Computed values

Compound & Case & Theory & Remark & Si 2p3/2 binding energy (referenced to the vacuum level of the adsorbate-free surface, calibrated to one measured line) [eV] & ΔBE(Si 2p3/2) vs. the substrate peak [eV] \\
\hline
Si(111), with one H on each top Si atom & surface Si atom (bonded to H and 3 Si; 0.9 Å below the adsorbate-free surface's top heavy atom) beside intact adsorbed RuO4, coverage 0.87 per nm² & HSE06 ΔSCF on r²SCAN+rVV10 geometries & its lab check passed, but had no case like this; at best metastable, as a reacted form is lower; a bond of the surface opens & 104.26 & 0.20 \\
amorphous SiO$_2$ with a surface OH density of 4.1 nm⁻² & Si atom (in ClHSi; bonded to H and Cl, and to 2 O of the surface) of the adsorbed product of the step O-H* + O-SiHCl2* → (O)2SiHCl* + HCl (earlier: SiHCl3 binds at O-H and loses Cl as HCl), surface coverage 0.69 nm⁻² & PBEsol ΔSCF on r²SCAN+rVV10 geometries & its lab check passed, but had no case like this; one small patch, and a learned potential made the glass; the surface is metastable, as it has a lower form; the product may have lower forms & 108.52 & -0.06 \\